Calculated properties

According to r²SCAN+rVV10, MoOBrCl₃ (space group P1) has an energy of mixing ΔE_mix (reference states: MoOBr₄ and MoOCl₄, both in space group I4) of 1.633 meV per atom.
According to LDA, Mo2O2Br3Cl5 (space group P1) (remark: doubtful: it includes the strain energy of another functional's geometry) has an energy of mixing ΔE_mix (reference states: MoOBr₄ and MoOCl₄, both in space group I4) of 4.283 meV per atom.